cubic Mo (Im-3m, #229), decohesion at a (100) layer of copper atoms substituting for molybdenum, Γ_Cu = 2.52 nm⁻² (1 per 4 primitive 2D cells), cell charge q = 0, cleaved between atomic planes spaced by 1.58 Å | RPBE on rescaled r²SCAN geometries (remark: not checked against measurements; may be of another magnetic state) | relaxed work of separation W_sep (both surfaces combined) 5.20 J/m²
cubic Cu (Fm-3m, #225), decohesion at a (100) layer of phosphorus atoms substituting for copper, Γ_P = 3.92 nm⁻² (1 per 4 primitive 2D cells), cell charge q = 0, cleaved between atomic planes spaced by 1.79 Å | RPBE on rescaled r²SCAN geometries (remark: not checked against measurements) | relaxed work of separation W_sep (both surfaces combined) 2.09 J/m²
cubic TaN (Fm-3m, #225), mode I cleavage on (110), a cut that shares one atomic plane's atoms between the two sides, with N outermost on one side and Ta on the other, reconstructed in a cell of 3.11 × 8.79 Å | RPBE on rescaled r²SCAN geometries (remark: not checked against measurements; in r2SCAN the structure is unstable, or nearly so, even before it's strained; may depend on the slab's thickness; the clean faces are a reconstruction, which may need heat to form; the slab may have begun to change phase, so it may depend on the thickness; the slab has begun to turn into another phase) | ideal work of separation to form two relaxed surfaces in the most favorable configuration found with r2SCAN 1.147 J/m²